Simulation summary

## ScAlB4 (space group Pmmm)
HSE06 results
remark: doubtful: it includes the strain energy of another functional's geometry
mixing enthalpy with respect to P6/mmm ScB2 and P6/mmm AlB2: -6.424 meV atom⁻¹